Computed values

dissociation of InClI2 into InClI and I in the gas phase | PBE0-D3(BJ)//ωB97X-D3(BJ) (remark: not checked against measurements) | energy required to break the bond at T = 0 K: 2.56 eV
gas-phase dissociation InCl2(SMe) → InCl2 + SMe | ωB97M-V//ωB97X-D3(BJ) (remark: not checked against measurements) | energy required to break the bond at T = 0 K: 2.80 eV
reaction La(SiH3)3(g) → La(SiH3)2(g) + SiH3(g) | ωB97M-V//ωB97X-D3(BJ) (remark: not checked against measurements) | energy required to break the bond at T = 0 K: 2.34 eV
gas-phase dissociation ScCl3(NCMe) → ScCl2(NCMe) + Cl, NCMe: acetonitrile | ωB97M-V//ωB97X-D3(BJ) (remark: not checked against measurements) | energy required to break the bond at T = 0 K: 5.01 eV
gas-phase dissociation WCl5(OiPr) → WCl4(OiPr) + Cl | ωB97M-V//ωB97X-D3(BJ) (remark: not checked against measurements; far from the other functionals) | energy required to break the bond at T = 0 K: 2.06 eV
the gas-phase dissociation Zr(OMe)4(CO) → Zr(OMe)4 + CO | B2GP-PLYP-D3(BJ)//ωB97X-D3(BJ) (remark: not checked against measurements) | energy required to break the bond at T = 0 K: 0.10 eV
gas-phase dissociation GaMe(NMe2) → GaMe + NMe2 | PBE0-D3(BJ)//ωB97X-D3(BJ) (remark: not checked against measurements) | energy required to break the bond at T = 0 K: 1.54 eV
gas-phase dissociation tBuNHNH2 → (CH3)3CNNH2 + H, parent molecule: tert-butylhydrazine | CCSD(T)//ωB97X-D3(BJ) (remark: not checked against measurements) | energy required to break the bond at T = 0 K: 3.40 eV
gas-phase dissociation AsMe2(SMe) → AsMe(SMe) + CH3 | B2GP-PLYP-D3(BJ)//ωB97X-D3(BJ) (remark: not checked against measurements) | energy required to break the bond at T = 0 K: 2.50 eV
dissociation of SeO3 into SeO2 and O in the gas phase | CCSD(T)//ωB97X-D3(BJ) (remark: not checked against measurements) | energy required to break the bond at T = 0 K: 2.06 eV
dissociation of Si(GeH3)Cl3 into Si(GeH3)Cl2 and Cl in the gas phase | PBE0-D3(BJ)//ωB97X-D3(BJ) (remark: not checked against measurements) | energy required to break the bond at T = 0 K: 4.49 eV
the gas-phase dissociation As(tBu)Cl2 → As(tBu)Cl + Cl | PBE0-D3(BJ)//ωB97X-D3(BJ) (remark: not checked against measurements) | energy required to break the bond at T = 0 K: 3.35 eV